r²SCAN predicts that Cs$_{2}$SnCl$_{4}$Br$_{2}$ [I4/mmm, tetragonal] has a mean electron mass of 0.53 electron masses.